Calculated properties

| Compound | Space group | System | Theory | Remark | Result |
|---|---|---|---|---|---|
| tetragonal barium titanate | P4mm, No. 99 | Ir_Ba defect | G0W0 from r2SCAN + r2SCAN relaxation energies | the perfect host is probably unstable at 0 K; spin-orbit coupling matters here, and is left out; less sure for a partly filled d or f shell; a charge may not be stable; the host's gap is unsure; a doubtful quasiparticle; not converged with the cell's size; not checked against measurements | (+2/+1) level relative to the valence band maximum 1.15 eV |
| the reaction MoOF4* → MoF4* + O* on Mo(110) precovered with 10.7 F per nm² | - | 1.12 nm² cell | harmonic transition-state theory on RPBE//rev-vdW-DF2 | the layer has a lower arrangement that the search missed; the layer rearranges into a higher form than its reference, and a lower one may exist; the barrier may be far too high, as the top wasn't joined to the reactant; no saddle, as the path falls straight to the products; may be too fast, as any rise to the separated fragments isn't counted | log10 of the reactive sticking probability at 300 °C, assuming no blocking by the layer -5.7 |
| Al3Sc | Pm-3m | L12 structure, in tension along [210], other stresses relaxed | r²SCAN | - | lateral strain in the [001] direction at 1% elongation -0.2 %; lateral strain in the [001] direction at 2.5% elongation -0.4 %; lateral strain in the [001] direction at 5% elongation -0.8 %; lateral strain in the [001] direction at 7.5% elongation -1.5 %; lateral strain in the [001] direction at 10% elongation -2.3 %; lateral strain in the [001] direction at 12.5% elongation -3.1 % |
| rutile titanium dioxide | - | Al_Ti-Mg_Ti complex, charge 0, spin 1/2, about C1 symmetry, nucleus: O with 1 Ti at 1.80 Å, 1 Al at 1.85 Å and 1 Mg at 2.04 Å, 2.5 Å from the atom with the most spin | PBEsol on HSE06 geometries | a lower, rearranged state exists | a_iso(¹⁷O) -0.20 MHz; uniaxial hyperfine constant b of the oxygen-17 nucleus (A∥ = a + 2b) -8.09 MHz; ¹⁷O quadrupolar coupling constant CQ 1.49 MHz; site spin magnetisation (Voronoi-cell integration) 0.052 electrons |
| loss of one H atom from adsorbed HCOOH to the Rh(111) surface, leaving HCOO* and H*, at a fluorine precoverage of 9.9 atoms per nm² | - | in-plane cell area 1.01 nm² | rev-vdW-DF2 | this method missed its lab check on clean surfaces' barriers; the barrier may be too high, as the path starts above the reactants' lowest state | activation barrier relative to the adsorbed reactant 1.54 eV; Ea of the reverse step, with the products adsorbed apart as the reference 1.06 eV |
| the aqueous equilibrium [Ti(H2O)6]³⁺ + C5H7O2⁻ ⇌ [Ti(C5H7O2)(H2O)4]²⁺ + 2 H2O | - | ligand, in any protonation state: acetylacetonate | PBE0-D3(BJ)/SMD//B3LYP-D4 with no outer waters | the same calculation in ωB97M-V/SMD missed its lab check; the method's mean absolute error on like measurements is 10.0 log units | common logarithm of the equilibrium binding constant at 25 °C 26.5 |
| Si0.5Ge0.5(100)-(2×1), with one H on each dimer atom | - | etch step (*Ge)(*Si)(*SiH)Ge(OH) + H2O(g) + H2O(g) → (*Si)(*SiH)Ge(OH)2 + *GeH + H2O(g) (H2O breaking the Ge-Ge back bond, with a second H2O as the proton's relay), at the Ge that starts bonded to O at 1.81, Si at 2.40, Si at 2.47 and Ge at 2.45 Å, whose 2.45 Å bond breaks, 1.22 nm² cell | HSE06-D3(BJ)//r2SCAN+rVV10 with a ωB97M-V cluster correction | not checked against measurements; one random arrangement of the alloy | pre-reaction coadsorption energy of the two molecules (negative values indicate binding) -0.92 eV; ΔE (separated reactants → separated products) 0.57 eV; reaction energy before product desorption (relative to isolated reactants) 0.11 eV; energy required to desorb the volatile reaction product 0.46 eV |
| clean Si(001)-(2×1) surface, εxx = εyy = +3.0% | - | neutral Sn atom on Si's site, A = 2.51 nm² per surface cell | HSE06-D3(BJ)//r2SCAN+rVV10 | r2SCAN+rVV10 missed its lab check | energy change on moving the atom from the ninth layer to the top layer -0.74 eV; ΔE(9→2), negative when favorable -0.24 eV; segregation energy from layer 9 to layer 3 (between dimer rows), negative if favorable -0.36 eV; segregation energy from the ninth to the third atomic layer (under a dimer row), negative if favourable 0.11 eV; E_seg(9→4), inter-row site, negative = favourable -0.25 eV; segregation energy to the 4th atomic layer from the 9th, under a dimer row (negative = energetically favored) 0.20 eV |
| 3C-silicon carbide | - | Al_Si-B_C complex, lowest formation energy configuration for each q | HSE | the pair may not be bound; not checked against measurements | lowest principal value of the force dipole tensor at defect charge q = -2, Fermi level at the top of the valence band (positive when it dilates the crystal) 12.8 eV; intermediate principal double-force moment of the defect (elastic dipole, positive = expansive), charge -2, Fermi level at the top of the valence band 13.7 eV; largest principal value of the elastic dipole tensor in charge state -2 with the Fermi level at the VBM (positive for lattice expansion) 13.7 eV |
| the reaction TiF3* → TiF2* + F* on Si/Ti-terminated Ti5Si3(0001) | - | - | rev-vdW-DF2 | this method puts whole depositions too far uphill; the program warned about an electronic state | ΔE_rxn (species adsorbed separately) -0.44 eV |
| amorphous In-Ga oxide (In:Ga = 1:5) | - | O atom (of a hydroxyl; neighbours Ga at 1.88 Å (which has 5 O), Ga at 1.88 Å (4 O); H at 0.971 Å; 0.97 Å from the defect) at interstitial H (charge +1; as a hydroxyl; nearest metals Ga at 2.4 Å, Ga at 2.5 Å, Ga at 2.7 Å, Ga at 2.7 Å and In at 3.5 Å) | LAK with a full core hole on r2SCAN geometries | such values missed their lab check; a learned potential made the glass; includes a lasting rearrangement of the glass | O K-edge XANES onset shift (same atom, with defect minus without) 2.76 eV; change in oxygen K-edge X-ray absorption centroid energy from that of the same atom without the defect 1.10 eV |
| boron nitride | P6_3mc, No. 186 | wurtzite phase, under uniaxial tensile stress in the [2-1-10] direction | GGA-PBEsol | - | true stress at 1% elongation 8.96 GPa; true stress at 2.5% elongation 21.4 GPa; true stress at 5% elongation 39.6 GPa; true stress at 7.5% elongation 54.9 GPa; true stress at 10% elongation 67.3 GPa; true stress at 12.5% elongation 77.4 GPa |
| O-vacancy defect near the interface between HfSiO4 and Si(001) | - | 0.4 Å into the amorphous HfSiO4 from interface 1, the upper (001) face of Si against HfSiO4, total charge +2, reaction: H in the O vacancy + H on a nearby anion → the vacancy + H2 | r2SCAN + transition-state theory with a kT/h prefactor | one path at one site in one model; the reactants have a lower arrangement; not checked against measurements | decadic logarithm of the forward rate constant in 1/s, corrected for zero-point energy, at 125 °C 3.2; decadic logarithm of the forward rate constant in 1/s, corrected for zero-point energy, at 400 °C 7.4 |
| adatom on Ni(111) | - | reaction Ni(tfac)2* → Ni(tfac)2(g) (tfac = trifluoroacetylacetonate) at the added Ni atom (originally bonded to 3 Ni), surface area of 1.30 nm² per cell | rev-vdW-DF2//r2SCAN+rVV10 | not checked against measurements; another spin state is close in energy; crowded by its periodic images | E_des(etch product) 2.20 eV |
| 2H-WS2:Sn (P63/mmc, [Sn] = 7.7×10²⁰ cm⁻³, 4.17% of W sites) | - | layered crystal in bulk form, neutral dopant superlattice, r2SCAN+rVV10 cell parameters of the undoped host, SOC excluded | TASK on r2SCAN+rVV10 geometries | not checked against measurements; its carriers are neither clearly free nor bound | fourth-lowest split CBM level, shift on doping 0.174 eV; percentage spectral weight of the fourth-lowest split CBM level 22 %; shift on doping of the fifth-lowest level into which the conduction band edge splits 0.328 eV; spectral weight of the fifth-lowest level into which the conduction band edge splits 8 % |
| rutile germanium dioxide | - | Ga_Ge-Ga_Ge complex, charge 0, spin 1, about Cs symmetry, nucleus: O with 1 Ge at 1.93 Å and 2 Ga at 2.04 to 2.06 Å, with the most spin | DD-PBE0 on HSE06 geometries | - | a_iso(¹⁷O) -26.7 MHz; uniaxial hyperfine constant b of the oxygen-17 nucleus (A∥ = a + 2b) -65.0 MHz; ¹⁷O quadrupolar coupling constant CQ -12.7 MHz; site spin magnetisation (Voronoi-cell integration) 0.859 electrons |